Computed values

crystal; symmetry; method; remark; ΔH_f [eV atom⁻¹]; measured
AlGaO₂Cl₂; Pmm2, no. 25; RPA@r2SCAN; -; -2.22; -
dihafnium nitride; I4₁/amd, no. 141; WC; doubtful: it includes the strain energy of another functional's geometry; -1.31; -
CsRbLi₄Sb₂; Pmm2, no. 25; AM05; -; -0.54; -
AgPbCl₃; Pm, no. 6; DFT-PBEsol; -; -0.86; -
Zn₅AuCu₂; I4/mmm, no. 139; rev-vdW-DF2; doubtful: it includes the strain energy of another functional's geometry; -0.08; -
W₃Mo; Cmmm, no. 65; hybrid DFT (HSE06); -; 0.00; -
ScSbO4; Cmmm; DFT (LDA); -; -2.51; -
Ga4AlN2As3; R3m; PET-MAD-S 1.6 (machine-learned potential); -; -0.25; -
Ba₃Al₂WO₉; P3̄m1, no. 164; DFT (LDA); doubtful: it includes the strain energy of another functional's geometry; -3.24; -
Li₂GeSe₃; Imm2, no. 44; SevenNet-0 (machine-learned potential); -; -0.79; -
TiTaNbRh; F4̄3m, no. 216; DFT-PBEsol; -; -0.35; -
PbGe₆Si; P3m1, no. 156; DFT (LDA); -; 0.15; -
KPdS₆Br; P312, no. 149; optB88-vdW; doubtful: it relaxed to a cell whose proportions differ from the given one's by over 8%; 0.10; -
Pd2Si; Immm; optB88-vdW; -; -0.41; Pd2Si (P-62m): formation enthalpy -240 kJ/mol (298 K)
YGaTe2; Amm2; DFT (LDA); -; -1.03; -
TiNbMoGa; P4mm, no. 99; MS0; -; -0.37; -
MgPb₂Br₅Cl; Cm, no. 8; DFT (r2SCAN); -; -1.43; -
SrHfN₂; P4/nmm, no. 129; DFT (r2SCAN); -; -1.62; -
CaZn₄O₅; C2/m, no. 12; PBEsol+D3(BJ); doubtful: it includes the strain energy of another functional's geometry; -1.75; -
BeZnGe2P2As2; P1; hybrid DFT (HSE06); -; -0.27; -
B₇P₂Bi₃Sb₂; R3m, no. 160; DFT (LDA); doubtful: it includes the strain energy of another functional's geometry; 0.52; -
HfNi₂Si₂; I4/mmm, no. 139; DFT-PBEsol; -; -0.83; -
Ga2Al4P3N3; P3m1; DFT-PBEsol; -; -0.59; -
BaCa₈As₆; R3̄, no. 148; DFT (LDA); doubtful: it includes the strain energy of another functional's geometry; -1.19; -
ReMoS₃Te; P3m1, no. 156; r2SCAN+D3(BJ); -; -0.58; -
Ga3PAsBi; Imm2; PET-OMAD-S (machine-learned potential); -; -0.16; -
PtPbS₂Se; C2/m, no. 12; hybrid DFT (HSE06); doubtful: it includes the strain energy of another functional's geometry; -0.20; -
Cs₂CrF₅; P4/mmm, no. 123; DFT-PBEsol; -; -2.80; -
Ti4GaSnN2; P-6m2; WC; doubtful: it includes the strain energy of another functional's geometry; -1.25; -
Ge₉Sn₅; R3m, no. 160; DFT-PBEsol; -; 0.04; -
Sn₂Hg₂ZnS₅; R3m, no. 160; PET-MAD-S 1.6 (machine-learned potential); -; -0.33; -
HfZrTi₂S₈; P3m1, no. 156; DFT (LDA); -; -1.55; -